1. TaV3CrRh [Pm]: OFR2 (remark: doubtful: it includes the strain energy of another functional's geometry) E_mix (ref. V4CrRh and Ta4CrRh, both Cmmm) 30.54 meV atom⁻¹